Calculations on monoclinic Al2TaNbO8 (C2/m, No. 12) with MACE-MPA-0 (machine-learned potential) (remark: without LO-TO splitting) yield a highest Γ-point phonon frequency of 791 1/cm.